r2SCAN predicts that Al4P3As (Amm2) has an average electron effective mass of 0.31 m0.
GLLB-SC gives HfPN3 (Amm2) an average electron effective mass of 0.54 m0.
In experiments on unstrained WO3 (P21/c), the electron mass is 0.9 m_e (298 K, approximate value). PBE predicts that WO3 (Pbca) (uniaxial [001] strain of +2%, laterally clamped) has an average electron effective mass of 0.37 m0.
r2SCAN gives LaTaO4 (P2/c) an average electron effective mass of 1.63 m0.
TPSS gives MgCd2ZnSe4 (Cm) an average electron effective mass of 0.12 m0.
PBE gives Ba2TiSnO6 (P4/mmm) (-1.2% strain applied along the [001] axis) (remark: doubtful) an average electron effective mass of 0.71 m0.
PBEsol gives Pb2ZrHfO6 (P4/mmm) (on the lattice of Pb2ZrTiO6) an average electron effective mass of 0.25 m0.
PBE gives Al2BN3 (P3m1) (external pressure of 4 GPa) (remark: doubtful) an average electron effective mass of 0.68 m0.
PBE gives Al4P2AsSb (R3m) an average electron effective mass of 0.34 m0.
r2SCAN predicts that Y2AlBN4 (Cm) (external pressure of 5 GPa) has an average electron effective mass of 0.41 m0.
LDA+U gives TiFeI6 (R3) (remark: doubtful) an average electron effective mass of 0.88 m0.
mBJ predicts that Rb2PbGeO4 (C2) (in the Cs2PbGeO4 lattice) (remark: doubtful) has an average electron effective mass of 2.12 m0.
PBEsol predicts that Cu2InGaO4 (P-3m1) (external pressure of 3 GPa) has an average electron effective mass of 0.48 m0.
SCAN gives La2YAlO6 (P-6m2) (remark: doubtful) an average electron effective mass of 0.46 m0.
GLLB-SC predicts that NaCO2 (P21/c) (+1% uniaxial strain along [010], other dimensions held) (remark: doubtful: the differences between the cells may be largely numerical noise or rounding) has an average electron effective mass of 4.13 m0.
PBEsol gives PbSnO3 (Pm-3m) (in the PbTiO3 lattice) an average electron effective mass of 0.31 m0.